DFT results

According to PBE, NaCl-type LaSb ((001) in-plane biaxial strain of +2%) (remark: doubtful) has a density of states within about 0.2 eV of the Fermi level of 0.124 states/eV per atom.